DFT results

r²SCAN+rVV10 gives cubic La$_4$As$_3$ in No. 220 a CIE 1976 a* coordinate of 7, a CIELAB yellow-blue coordinate b* of -5 and a chroma C* of 9.
r2SCAN predicts that tetragonal ordered Fe$_3$Ge$_{0.5}$Si$_{0.5}$ in No. 123 has a CIELAB yellow-blue coordinate b* of 8.
r2SCAN gives Mg6ZnIn5 in P2/m a CIELAB yellow-blue coordinate b* of 0.00.